First-principles data

tin sesquioxide, atomically thin sheet
functional: rev-vdW-DF2
ionization potential: 5.54 eV

Ba1 F6 Mo1(11-20) surface (No. 148), 15.9 Å thin film
functional: HSE06 hybrid DFT
remark: doubtful: the result may owe much to the strain of another method's geometry
ionization potential: 5.93 eV

Ga3Al2N2P3 (Cm), (010) surface, 3.6 Å film
functional: r2SCAN meta-GGA
ionization potential: 6.05 eV

P1 Se4 Y1, atomically thin sheet
functional: HSE06 hybrid DFT
ionization potential: 6.65 eV

Al2 As2 In1 Sb1(1 0 0) surface (No. 119), 10.6 Å thin film
functional: DFT-LDA
ionization potential: 4.98 eV

ordered CdSe0.8Te0.2(1 0 0) surface (No. 82), 14.6 Å thin film
functional: r2SCAN+D3(BJ)
ionization potential: 5.74 eV

Ba2 Sn1 Te3(11-20) surface (No. 164), 9.5 Å thin film
functional: DFT-LDA
ionization potential: 4.03 eV

Rb2 Sn1 Sr1 Te4(1 0 0) surface (No. 121), 13.0 Å thin film
functional: HSE06 hybrid DFT
ionization potential: 5.79 eV

LaSbO4 (I41/a), (001) surface, 11.6 Å film
functional: OFR2
ionization potential: 6.99 eV

cadmium bromide, atomically thin sheet
functional: r2SCAN meta-GGA
ionization potential: 7.63 eV

wurtzite aluminum phosphide(11-20) surface, 15.4 Å thin film
functional: DFT (PBEsol)
ionization potential: 5.71 eV

SnZnS2, In substituting for Zn in a sheet, 1 in 8
functional: AM05
remark: doubtful
ionization potential: 4.80 eV

Fr1 Li1 Po2 Zn1(1 0 0) surface (No. 119), 4.6 Å thin film
functional: HISS
ionization potential: 5.14 eV

ordered Cd0.5Zn0.5S(1 1 0) surface (No. 31), 3.4 Å thin film
functional: r2SCAN meta-GGA
ionization potential: 6.11 eV

orthorhombic yttrium indium oxide(0 0 1) surface, 10.9 Å thin film
functional: DFT-LDA
ionization potential: 6.03 eV

Cd1 Mg1 O6 Zn4(1 0 0) surface (No. 12), 13.0 Å thin film
functional: r2SCAN meta-GGA
ionization potential: 5.57 eV